First-principles data

compound & space group & system & functional & magnetization M [μB per atom] \\
\hline
RbIrSbO6 & P312 & +3.6% shear strain between [11-20] and [0001] & r2SCAN meta-GGA & 0.33 \\